First-principles data

Task: estimate the B2GP-PLYP-D3(BJ)//ωB97X-D3(BJ) result for gaseous CdO (name: cadmium monoxide) (remark: not checked against measurements; spin-contaminated; the neutral has a lower form).
Answer: vertical ionisation energy (VIE) 8.64 eV and ionization energy (adiabatic) 8.57 eV

Task: estimate the r2SCAN+rVV10 result for an M-phase (P21/c) Hf₀.₅Zr₀.₅O₂ (010) film with 6 layers of metal ions and vacuum on both sides (Hf and Zr in alternate planes, with 4 H2O taken up on each face per 27 Å² cell) (remark: not checked against measurements; some molecules are loosely bound and turn easily; sensitive to the arrangement of H).
Answer: mean bond distance from O to its 3 nearest-neighbor cations at the surface where the vacuum level is higher 2.10 angstrom, mean QTAIM charge of O coordinated by 3 cations at the surface with the higher vacuum level -1.31 e, average cation–OH bond length for OH coordinated to 1 cation on the higher-vacuum-level face 2.10 angstrom, mean net charge per OH from Bader analysis (bound to 1 cation, higher-vacuum-level face) -0.68 e, ⟨d(OH–cation)⟩ for OH shared by 2 cations (higher-vacuum-level surface) 2.15 angstrom and average partial charge (Bader) on OH attached to 2 cations on the face where the vacuum level is higher -0.68 e